First-principles data

When In2Zn (I4/mcm, tetragonal) (ε_[001] = +2.4%, uniaxial) is calculated with PET-MAD-S 1.6 (machine-learned potential), the total energy per atom referenced to zero strain is 0.795 meV atom⁻¹ and the uniaxial stress (+ tensile, − compressive) is 0.462 GPa. When ordered In0.5Ga0.5AlSe3 (Pm, monoclinic) (strained +3% in shear between [001] and [010]) is calculated with PBEsol, the computed E_g (direct) is 0.774 eV. When pyrophanite (TiMnO3) (R-3, rhombohedral) is calculated with mBJ (remark: not the ground state), the net magnetization is 1.00 μB per atom. We ran WC on ordered Zr0.5Ti0.5Si2 (C2/m, monoclinic) (remark: doubtful: it includes the strain energy of another functional's geometry) and found that its heat of formation is -0.66 eV atom⁻¹. When BiMnMg (F-43m, cubic) is calculated with PET-OMat-S (machine-learned potential), the polycrystalline shear modulus in the Voigt-Reuss-Hill approximation is 8.65 GPa, the VRH-averaged elastic modulus E is 24.25 GPa, the elastic stiffness constant C11 is 47.31 GPa, the elastic stiffness constant C12 is 38.16 GPa, the elastic stiffness constant C44 is 13.24 GPa and the ν (Hill average) is 0.402. We ran PBE+D3(BJ) on GaInO3 (R-3, rhombohedral) and found that its average electron effective mass is 0.18 m0. When SiSI2 (C2/m) is calculated with rVV10, the heat of formation is -0.24 eV atom⁻¹. When Sn2Ni2CuAg3 (P-4m2, tetragonal) ((001) plane strained biaxially by +1.6%, remaining dimensions unchanged) is calculated with PBEsol, the computed band-gap energy is 0.00 eV.